Al3S4 (space group Fd-3m) | r2SCAN meta-GGA | mass per unit volume: 2.76 g/cm³ | energy relative to competing phases: 129 meV/atom | cohesive energy E$_c$: 4.28 eV atom⁻¹ | D(E$_F$): 0.22 per eV per atom
AuBe$_2$(3 1 1) (space group Fd$\bar{3}$m, No. 227) | r2SCAN meta-GGA | work function φ: 5.05 eV
LiCu2O3 (space group Cc) | r2SCAN meta-GGA | calculated minimum vertical gap between the valence and conduction bands: 0.43 eV
B1 barium monotelluride | r2SCAN meta-GGA | shear elastic modulus: 18 GPa | E-modulus: 45 GPa
Sc$_2$B$_2$N (space group R$\bar{3}$m, No. 166) | r2SCAN meta-GGA | compression modulus: 200 GPa
Lu$_2$CrSbO$_7$ (space group C2/c, No. 15) | r2SCAN+U | E$_{form}$: -2.94 eV atom⁻¹
Ag$_3$AuGa$_4$Te$_8$ (space group Pc, No. 7) | r2SCAN+rVV10 | E$_{form}$: -0.28 eV atom⁻¹
Ba$_3$Sc$_4$O$_9$(01$\bar{1}$5) (space group R$\bar{3}$, No. 148) | r2SCAN meta-GGA | surface energy: 1.16 J m-2
Rb$_4$FeCrO$_8$ (space group P2$_1$/m, No. 11) | r2SCAN meta-GGA | ΔE$_Q$(⁵⁷Fe): 0.06 mm/s
ScTh$_4$O$_4$S$_5$ (space group I4/mmm, No. 139) | r2SCAN+rVV10 | mass per unit volume: 7.76 g/cm³ | energy relative to competing phases: 42 meV/atom | cohesive energy E$_c$: 7.18 eV atom⁻¹ | D(E$_F$): 0.13 per eV per atom
K3HTe (space group Pm-3m) | r2SCAN meta-GGA | total magnetic moment per atom: 0.00 μ_B/atom
LaYO$_2$Te (space group I4mm, No. 107) | r2SCAN meta-GGA | total magnetic moment per atom: 0.00 μ_B/atom
TiO$_2$ (titanium(IV) oxide) (space group P321, No. 150) | HSE06 hybrid DFT | ε(0): 127.4; vs experiment: TiO2 (rutile, P42/mnm): static permittivity = 173 (single crystal, along the principal crystal axis)
Ge$_5$P$_6$ (space group C2/m, No. 12) | HSE06 hybrid DFT | calculated minimum vertical gap between the valence and conduction bands: 0.72 eV | mass per unit volume: 3.45 g/cm³ | energy relative to competing phases: 41 meV/atom
Sr$_6$CoAl$_2$Ta$_3$O$_{18}$(1 3 2) (space group Immm, No. 71), without spin polarization | r2SCAN+rVV10 | surface energy: 1.88 J m-2
CdInGaGeN$_4$ (space group Pc, No. 7) | r2SCANh | mean atomic volume: 13.1 A^3/atom
Zr3Al3C (space group Fd-3m) | linear response in r2SCAN | EPC constant λ: 0.68
HfGa2Al (space group P4/mmm) | r2SCAN meta-GGA | total magnetic moment per atom: 0.00 μ_B/atom
Tl$_2$Ga$_4$Te$_9$ (space group P4/m, No. 83) | r2SCAN meta-GGA | ε(0): 30.7
ordered Hg$_{0.25}$Zn$_{0.75}$O (space group Pmn2$_1$, No. 31) | r2SCAN meta-GGA | E$_{form}$: -1.27 eV atom⁻¹
NiMnCr$_2$O$_6$ (space group R3, No. 146) | r2SCAN+U | compression modulus: 223 GPa
NaLaSn$_2$(P$_2$S$_6$)$_2$ (space group P1, No. 1) | r2SCAN meta-GGA | mean atomic volume: 23.3 A^3/atom
Ni2Ga3 (space group P-3m1) | r2SCAN meta-GGA | mass per unit volume: 7.98 g/cm³ | energy relative to competing phases: -41 meV/atom | cohesive energy E$_c$: 3.99 eV atom⁻¹ | D(E$_F$): 0.26 per eV per atom
Ba$_2$PbTaO$_6$ (space group R$\bar{3}$, No. 148) | DFT-LDA | mass per unit volume: 8.45 g/cm³ | energy relative to competing phases: 44 meV/atom | D(E$_F$): 0.24 per eV per atom